With PBEsol + a Boltzmann size-effect model, we obtain for φ-AgIn2 (I4/mcm, tetragonal) (no grain boundaries, completely diffuse surface scattering, orientation average) (remark: not checked against measurements; its bulk resistivity comes from a calculation that missed its lab check) a square-wire resistivity at 295 K (5 nm wide) of 28.2 μΩ cm, a square-wire resistivity at 295 K (10 nm wide) of 18.8 μΩ cm, a square-wire resistivity at 295 K (20 nm wide) of 14.0 μΩ cm and a square-wire resistivity at 295 K (50 nm wide) of 11.3 μΩ cm.
With HSE06 on r2SCAN geometries, we obtain for an O atom (bonded to 2 In and 1 Ga; 3.85 Å from the defect) at interstitial H (charge +1; as a hydroxyl; nearest metals In at 2.4 Å, In at 2.8 Å, In at 2.8 Å, In at 2.9 Å and Ga at 3.0 Å) in In-Ga-Zn oxide (amorphous, 4:1:1 metal atomic ratio) (remark: such values missed their lab check; a learned potential made the glass) a quadrupole coupling C_Q of ¹⁷O of 6.18 MHz.
Calculations on a surface O atom (bonded to H and Si, and to Hf of the adsorbate; donating an H bond to Cl; 0.2 Å above the adsorbate-free surface's top heavy atom) beside the adsorbed product of the step Ta-O-H* + HfCl4 → Ta-O-HfCl3* + HCl (earlier: TaCl5 binds at O-H and loses Cl as HCl, then H2O replaces the grafted group's Cl with OH, releasing HCl (four times)) on low-cristobalite SiO2 (101) facet terminated by single silanols at 4.9/nm² (areal coverage of 0.61 per square nanometer) with r2SCAN+rVV10 (remark: the product may have lower forms) yield a bond length O-H of 0.97 Å, a bond length O-Si of 1.66 Å, a bond length O-Hf (to the adsorbate) of 2.61 Å and a hydrogen-bond length from H to its acceptor (donated to Cl) of 2.37 Å.
With DFT-r2SCAN, we obtain for a Zn atom (bonded to 3 O and 1 H; to 4 O without the defect; 1.79 Å from the defect) at interstitial H (charge -1; as H on metal; nearest metals Ga at 1.7 Å, Zn at 1.8 Å, Ga at 2.9 Å, Zn at 2.9 Å and Ga at 3.2 Å) in amorphous InGaZnO4 (remark: not checked against measurements; a learned potential made the glass; usually not the lowest form at this charge; without the cell's charged background, about 0.2 eV higher per unit of positive charge; with the core hole its sign may differ) an initial-state Zn 1s binding-energy shift (relative to its element's mean in the defect-free film) of 0.25 eV and an initial-state Zn 1s binding-energy shift (relative to the same atom without the defect) of -0.02 eV.